According to r2SCAN meta-GGA, Ca3Mg3In2 [P-62m] has a formation energy of -0.3 eV/atom. According to r2SCAN meta-GGA, Ca12Cu6Ga [Im-3] has an average atomic basin volume of calcium from Bader analysis of 18.6 Å³, an average atomic basin volume of copper from Bader analysis of 37.2 Å³ and an average atomic basin volume of gallium from Bader analysis of 64.5 Å³.